We ran r2SCAN+rVV10 on amorphous Hf-Al-Zr-O-N (cation ratio Hf:Al:Zr = 71:19:10, N/(N+O) = 0.26) (remark: a learned potential made the glass) and found that its c_v (harmonic, 100 K) is 0.120 J/g·K, its c_v (harmonic, 150 K) is 0.180 J/g·K, its c_v (harmonic, 200 K) is 0.229 J/g·K, its c_v (harmonic, 250 K) is 0.267 J/g·K, its c_v (harmonic, 300 K) is 0.295 J/g·K and its c_v (harmonic, 400 K) is 0.332 J/g·K.
We ran r2SCAN+rVV10 on amorphous As14Ge11Se48Te27 (remark: a learned potential made the glass) and found that its c_v (harmonic, 100 K) is 0.201 J/g·K, its c_v (harmonic, 150 K) is 0.234 J/g·K, its c_v (harmonic, 200 K) is 0.249 J/g·K, its c_v (harmonic, 250 K) is 0.258 J/g·K, its c_v (harmonic, 300 K) is 0.263 J/g·K and its c_v (harmonic, 400 K) is 0.268 J/g·K.
When amorphous W–N (67 at.% W and 33 at.% N) is calculated with r²SCAN (remark: a learned potential made the glass), the c_v (harmonic, 100 K) is 0.0964 J/g·K, the c_v (harmonic, 150 K) is 0.123 J/g·K, the c_v (harmonic, 200 K) is 0.141 J/g·K, the c_v (harmonic, 250 K) is 0.154 J/g·K, the c_v (harmonic, 300 K) is 0.163 J/g·K and the c_v (harmonic, 400 K) is 0.174 J/g·K.
We ran r2SCAN+rVV10 on amorphous SiAlZrOx (Si:Al:Zr = 59:30:11) (remark: a learned potential made the glass; the cells have voids) and found that its c_v (harmonic, 100 K) is 0.242 J/g·K, its c_v (harmonic, 150 K) is 0.385 J/g·K, its c_v (harmonic, 200 K) is 0.505 J/g·K, its c_v (harmonic, 250 K) is 0.605 J/g·K, its c_v (harmonic, 300 K) is 0.688 J/g·K and its c_v (harmonic, 400 K) is 0.809 J/g·K.
We ran r2SCAN+rVV10 on amorphous SiMgAlOx (Si:Mg:Al = 59:33:8) (remark: a learned potential made the glass) and found that its c_v (harmonic, 100 K) is 0.272 J/g·K, its c_v (harmonic, 150 K) is 0.440 J/g·K, its c_v (harmonic, 200 K) is 0.580 J/g·K, its c_v (harmonic, 250 K) is 0.693 J/g·K, its c_v (harmonic, 300 K) is 0.785 J/g·K and its c_v (harmonic, 400 K) is 0.919 J/g·K.
We ran r2SCAN+rVV10 on amorphous Si0.802N0.198:H (19 at.% H, ρ = 2.004 g/cm³) (remark: a learned potential made the glass) and found that its c_v (harmonic, 500 K) is 0.978 J/g·K and its c_v (harmonic, 600 K) is 1.02 J/g·K.
We ran r2SCAN+rVV10 on amorphous TaTiAlNbOx (Ta:Ti:Al:Nb = 51:28:16:5) (remark: a learned potential made the glass) and found that its c_v (harmonic, 500 K) is 0.463 J/g·K and its c_v (harmonic, 600 K) is 0.482 J/g·K.
When amorphous Si-B-Ca-O-N (cation ratio Si:B:Ca = 89:6:5, N/(N+O) = 0.68) is calculated with r2SCAN+rVV10 (remark: a learned potential made the glass), the c_v (harmonic, 100 K) is 0.192 J/g·K, the c_v (harmonic, 150 K) is 0.342 J/g·K, the c_v (harmonic, 200 K) is 0.479 J/g·K, the c_v (harmonic, 250 K) is 0.600 J/g·K, the c_v (harmonic, 300 K) is 0.702 J/g·K and the c_v (harmonic, 400 K) is 0.858 J/g·K.
When amorphous Si-Sr-B-O-N (cation ratio Si:Sr:B = 59:24:17, N/(N+O) = 0.54) is calculated with r2SCAN+rVV10 (remark: a learned potential made the glass), the c_v (harmonic, 500 K) is 0.775 J/g·K and the c_v (harmonic, 600 K) is 0.824 J/g·K.
We ran r2SCAN+rVV10 on amorphous AlYSiOx (Al:Y:Si = 54:31:15) (remark: a learned potential made the glass) and found that its c_v (harmonic, 500 K) is 0.761 J/g·K and its c_v (harmonic, 600 K) is 0.797 J/g·K.
We ran r2SCAN+rVV10 on amorphous Ag17Se83 (remark: a learned potential made the glass) and found that its c_v (harmonic, 100 K) is 0.227 J/g·K, its c_v (harmonic, 150 K) is 0.260 J/g·K, its c_v (harmonic, 200 K) is 0.274 J/g·K, its c_v (harmonic, 250 K) is 0.282 J/g·K, its c_v (harmonic, 300 K) is 0.287 J/g·K and its c_v (harmonic, 400 K) is 0.291 J/g·K.
When W–Pt–Co–B glass (54 at.% W, 24 at.% Pt, 17 at.% Co and 5 at.% B) is calculated with r²SCAN (remark: a learned potential made the glass; some cells are partly ordered), the c_v (harmonic, 100 K) is 0.108 J/g·K, the c_v (harmonic, 150 K) is 0.129 J/g·K, the c_v (harmonic, 200 K) is 0.140 J/g·K, the c_v (harmonic, 250 K) is 0.146 J/g·K, the c_v (harmonic, 300 K) is 0.149 J/g·K and the c_v (harmonic, 400 K) is 0.153 J/g·K.